Y,Si-codoped t-HfO2 (P42/nmc) with 12.5% Y and 6.25% Si on the cation sublattice and 3.12% of O sites vacant for charge compensation, fully relaxed, single Hf26Y4Si2O62 SQS | r2SCAN+rVV10 (remark: not checked against measurements) | shortest edge of the pseudocubic cell: 5.085 Å | middle edge of the pseudocubic cell: 5.114 Å | longest edge of the pseudocubic cell: 5.122 Å
a shorted capacitor of polar (Pca21) Hf0.5Zr0.5O2 (001) on W(110) and under Mo(110), 8 cation planes thick, ordered alloy, bcc W and bcc Mo strained to fit the film, abrupt single-domain model, polarization counted from cubic fluorite, polarized toward the top interface, planes counted from the interface that the polarization points away from | r2SCAN+rVV10 (remark: not checked against measurements) | mean cation Bader charge in cation plane 7: 2.66 e | mean cation Bader charge in cation plane 8: 2.26 e
beta-Si3N4 (space group P63/m), Ca on Si's site, charge -2 | GGA-PBEsol (remark: its small supercell probably lowers the symmetry) | on-site force constant of Ca (softest direction): 14.1 eV/Å² | on-site force constant of Ca (intermediate direction): 17.9 eV/Å² | on-site force constant of Ca (stiffest direction): 23.1 eV/Å²
bare Mo(110), Mo(CO)6 adsorbed on a full inhibitor layer of HCOOH (bound by HCOOH → CHO2* + ½ H2; 7.2 per nm²), less one molecule per cell,, 1.54 nm² cell, gas at 10 Pa | transition-state theory on optB88-vdW//r2SCAN+rVV10 (remark: not checked against measurements; with estimated vibrations) | log10 of the equilibrium fractional coverage by the intact molecule, ignoring reactions (250 °C): -5.9
gaseous TaH2⁺, triplet, cation of: tantalum dihydride | ωB97X-D3(BJ) | zero-point energy: 0.291 eV
2H-aluminum nitride, Li_Al, lowest-energy configuration for each charge state | HSE (remark: not checked against measurements) | change in formation energy at a hydrostatic volume change of -1.5% (charge -2, Fermi level at the valence band top): 73 meV | change in formation energy at a hydrostatic volume change of +1.5% (charge -2, Fermi level at the valence band top): -82 meV | change in formation energy at -2% biaxial strain in the (001) plane (charge -2, Fermi level at the valence band top): 538 meV | change in formation energy at +2% biaxial strain in the (001) plane (charge -2, Fermi level at the valence band top): -633 meV | change in formation energy at -1% strain under uniaxial stress along [100] in the most favourable orientation (charge -2, Fermi level at the valence band top): 108 meV | change in formation energy at +1% strain under uniaxial stress along [100] in the most favourable orientation (charge -2, Fermi level at the valence band top): -114 meV
amorphous oxide with a metal composition of In:Ga:Zn = 3:1:2, O atom (bonded to 2 In and 1 Ga; 3.21 Å from the defect) at an O vacancy holding one H (charge +1; as H on metal; the missing O was bonded to 3 In and 1 Zn; nearest metals Zn at 2.0 Å, In at 2.2 Å, In at 2.5 Å, In at 2.5 Å and In at 3.6 Å) | LAK on r2SCAN geometries (remark: such values missed their lab check; a learned potential made the glass) | quadrupole coupling C_Q of ¹⁷O: 4.90 MHz
clean (0001) facet of Ru, tricarbonyl(trimethylenemethane)ruthenium adsorbed on a full inhibitor layer of pyridine (bound by pyridine → pyridine*; 2.5 per nm²), 1.57 nm² surface unit cell | rev-vdW-DF2//r2SCAN+rVV10 (remark: not checked against measurements) | molecular adsorption energy (negative if bound): -0.54 eV
single oxygen vacancy flanked by 2 N that substitute for 2 O, near the interface of amorphous SiO2 on amorphous InGaZnO4, 0.8 Å into the a-InGaZnO4 from interface 1 | TASK (remark: one site in one model; a metastable level in HSE06; includes a wider rearrangement of the stack; the same calculation in HSE06 missed its lab check) | transition level above valence band of amorphous InGaZnO4 (+1/0): 0.44 eV
In-Zn-O in the amorphous phase (In:Zn at. ratio 1:1), O atom (bonded to 3 In and 1 Zn; 3.94 Å from the defect) at an O vacancy (charge +2; the missing O was bonded to 1 In and 3 Zn; nearest metals Zn at 1.9 Å, In at 2.1 Å, Zn at 2.2 Å, Zn at 3.1 Å and Zn at 3.2 Å) | HSE06 on r2SCAN geometries (remark: such values missed their lab check; a learned potential made the glass) | quadrupole coupling C_Q of ¹⁷O: -2.71 MHz
dried amorphous SiO2, with strained, exposed Si and 1.4 free OH per nm², surface Si atom (bonded to 3 O, and to N of the adsorbate; 1.4 Å below the adsorbate-free surface's top heavy atom) beside reacted SiH(NMe2)3 (split into C4H13N2Si (on O) and C2H6N (on Si)), coverage 0.69 per nm² | r2SCAN on r2SCAN+rVV10 geometries (remark: one small patch, and a learned potential made the glass; the surface is metastable, as it has a lower form; other products may be lower) | Bader charge of Si (ground state): 3.20 e | Bader charge of Si (with the core hole, counting its charge): 3.39 e
a 2-atom Pd cluster on Cu(100), lowest form found, unreacted with the surface | RPBE (remark: the same calculation in r2SCAN+rVV10 missed its lab check) | binding energy per atom against isolated adatoms (positive if bound): 0.08 eV | energy to detach one atom as an isolated adatom: 0.16 eV | binding energy per atom against free atoms (positive if bound): 2.95 eV
amorphous In-Ga oxide (In:Ga = 1:2), O atom (bonded to 2 In and 2 Ga at 1.86 to 2.36 Å), defect-free, quenched sample 1 | r²SCAN (remark: such values missed their lab check; a learned potential made the glass) | quadrupole coupling C_Q of ¹⁷O: -1.88 MHz | field-gradient asymmetry η: 0.28
GaF3(01-12) at its fivefold site, reaction GaI2* + F* + SiI4(g) → GaI3* + SiFI3(g) at a top Ga atom (originally bonded to 5 F), surface unit cell of 2.01 nm² | RPBE//r2SCAN+rVV10 (remark: not checked against measurements; a state may be metastable) | reaction energy of the ligand's uptake: -0.91 eV
amorphous Al2O3 surface bearing 7.2 OH groups per nm², reaction AlMe3 → AlMe2* + Me* (AlMe3 = trimethylaluminium) at a full inhibitor layer of aniline (bound by aniline + OH* → C6H6N* + H2O; 4.5 per nm²), A = 1.11 nm², P = 10 Pa | transition-state theory on rev-vdW-DF2//r2SCAN+rVV10 (remark: not checked against measurements; from a constrained structure, not a true saddle; in the adsorbed product the ligand only bridges to the surface; one patch of a glass that a learned potential made; the product can fall back, so it assumes a further step that takes 1 s; the slab has a lower form; with estimated vibrations) | log10 of the net rate per site in s⁻¹, ignoring competing reactions (150 °C): -36.3 | log10 of the net rate per site in s⁻¹, ignoring competing reactions (250 °C): -32.3 | log10 of the net rate per site in s⁻¹, ignoring competing reactions (350 °C): -29.7
the aqueous cleavage of the Si-H bond of SiH(SiH3)2-H (a cluster model of silicon) by HF2⁻, 4 further explicit waters, etchant at 1 mol/L, associative path | DLPNO-CCSD(T)/CBS//B3LYP-D4 plus ωB97M-V/SMD solvation (remark: this method missed its lab check) | Gibbs energy barrier at 25 °C (largest rise from the reactants or any minimum reached first): 92.3 kJ/mol | log10 of the Eyring rate per bond in s⁻¹ (25 °C, 1 mol/L of etchant): -3.4